First-principles data

Task: estimate the r²SCAN+rVV10 result for an In2S3 monolayer (α-In2Se3 prototype) (at -4% biaxial strain, uniform polarization reversal at fixed lattice, starting with the fourfold metal below and sixfold above, s is the path length over all atoms) (remark: not checked against measurements).
Answer: energy relative to the start at s = 2.12 Å -130.7 meV per 5-atom cell and energy relative to the start at s = 2.38 Å -144.5 meV per 5-atom cell